DFT results

## HfZr2Ru3 (P4/mmm), -1.5% uniaxial deformation along [001]
hybrid DFT (HSE06) results
remark: without LO-TO splitting
maximum zone-center phonon frequency (no LO-TO splitting): 290 cm⁻¹

## Nb2VMo (P4/mmm)
DFT-PBEsol results
bulk modulus B_0: 207 GPa

## MgSc2Cu (P4/mmm)
HSE03+SOC results
density of states within about 0.2 eV of the Fermi energy: 0.512 states/eV per atom
mean Fermi speed: 4.663 10⁵ m/s

## CoAg3C6As6 (P-31m)
DFT-PBEsol results
remark: without LO-TO splitting
maximum zone-center phonon frequency (no LO-TO splitting): 1104 cm⁻¹

## NbVFe (Imma), with the lattice vectors of NbMnFe
DFT-PBEsol results
density of states within about 0.2 eV of the Fermi energy: 1.272 states/eV per atom

## Zr2GaSb3 (P-4m2)
DFT-PBEsol results
remark: without LO-TO splitting
maximum zone-center phonon frequency (no LO-TO splitting): 206 cm⁻¹

## CaNi2Ga (R-3m)
PET-OMat-S (machine-learned potential) results
lowest ω_opt(Γ) (< 0 if imaginary): 102.5 cm⁻¹

## TiVAl2 (I4/mmm)
hybrid DFT (HSE06) results
computed band gap: 0.00 eV